DFT results

With PBEsol, we obtain for polar orthorhombic (Pca21) Hf0.5Zr0.5O2 with Al on 6.25% of the cation sites and Ta on 6.25% of the cation sites (unstressed, one Hf14Zr14Al2Ta2O64 SQS, +P to −P along the lowest unconstrained path located, 32 f.u. switched) (remark: not checked against measurements) a switching barrier of 28.0 meV per formula unit.
With HSE06 on r²SCAN geometries, we obtain for an O atom (bonded to 1 In, 1 Ga and 2 Zn; 3.77 Å from the defect) at an O vacancy (charge 0; the missing O was bonded to 3 In and 1 Zn; nearest metals In at 1.7 Å, Zn at 2.0 Å, In at 2.5 Å, In at 2.9 Å and In at 2.9 Å) in InGaZnO4 in a low-density amorphous state at 5.53 g/cm³ (remark: such values missed their lab check; a learned potential made the glass) a quadrupole coupling C_Q of ¹⁷O of 2.38 MHz.